Task: estimate the r2SCAN result for PbSi<sub>5</sub>Ge<sub>6</sub> [C222].
Answer: volume 22.7 Å³/atom

Task: estimate the r2SCAN result for Cu<sub>4</sub>Ag<sub>2</sub>Al<sub>9</sub> [C2/m].
Answer: volume 14.7 Å³/atom